Simulation summary

## BiSbSTe2, atomically thin sheet, +3% biaxial strain in its plane
HSE06@PBE results
calculated band gap Eg: 1.0 eV

## Hf3ZrO8 (P-42m), -3.6% biaxial strain in the (001) plane
GW (G₀W₀@PBEsol) results
calculated smallest direct gap: 6.145 eV

## ScInN2 (R-3m), -4.5% uniaxial strain along [0001]
DFT-PBEsol results
avg. transverse strain εT: 1.039 %

## Zn2GeSiN4 (Pc)
DFT-PBE results
average electron effective mass: 0.25 m_e

## cubic GeTe (Fm-3m)
GW (G₀W₀@PBE) results
remark: doubtful: the step to a band edge, which was taken from another method's bands, may not hold here
calculated smallest direct gap: 0.355 eV

## ZnGeO2 (Cmc21)
SevenNet-l3i5 (machine-learned potential) results
mean atomic volume: 12 A^3/atom

## TlYS2 (R-3m)
DFT-PBEsol results
mean atomic volume: 25 A^3/atom

## Zn3InAlO6 (R3m)
DFT-PBE results
calculated band gap Eg: 1.3 eV